Calculated properties

compound & case & functional & remark & adsorption energy difference from the bare surface (positive if weaker) [eV] \\
\hline
adsorbed Si$_2$Cl$_6$ on the Ni-terminated δ-phase Ni$_2$Si(100) slab (lattice parameters b < a < c) with a preadsorbed CO coverage of 3.8 nm⁻² & 1.05 nm² surface supercell & rev-vdW-DF2 & this method missed its lab check on clean surfaces; it binds differently on the clean surface & 0.45 \\